Computed values

Task: estimate the r²SCAN result for the Ni₂YLaGe₄ (110) surface in Amm2 (t_film = 4.4 Å).
Answer: DOS within ~0.2 eV of EF 0.566 states/eV per atom

Task: estimate the HSE06 result for a (010) film of PdNi2P (about 8 Å thick (on the ordered crystal's own axes)).
Answer: DOS within ~0.2 eV of EF 0.323 states/eV per atom

Q: What does r²SCAN+SOC give for the (100) surface of Nb2Se in C2/m (6.9 Å film) (remark: doubtful)?
A: The DOS within ~0.2 eV of EF is 0.601 states/eV per atom.

Task: estimate the SCAN+rVV10 result for In₃Pd₂Mg₂ in C2/m.
Answer: DOS within ~0.2 eV of EF 0.261 states/eV per atom

Task: estimate the TASK result for the CrMoW (112̄0) surface in P3m1 (t_film = 8.6 Å).
Answer: DOS within ~0.2 eV of EF 0.832 states/eV per atom

Task: estimate the PBEsol result for the Ag₂PdBa (112̄0) surface in R3̄m (t_film = 9.3 Å).
Answer: DOS within ~0.2 eV of EF 0.504 states/eV per atom

Task: estimate the rVV10 result for a sheet of W2N3 in P63/mmc (3 layers).
Answer: DOS within ~0.2 eV of EF 0.403 states/eV per atom

Q: What does PBEsol give for MgHfNiCu in F-43m?
A: The DOS within ~0.2 eV of EF is 0.715 states/eV per atom, the Fermi-surface average of vF is 4.332 10⁵ m/s, the modulus of rigidity (Hill average) is 53.21 GPa, the Young's modulus (Voigt–Reuss–Hill average) is 140.0 GPa, the elastic stiffness coefficient c11 is 177.5 GPa and the elastic stiffness coefficient c12 is 101.4 GPa.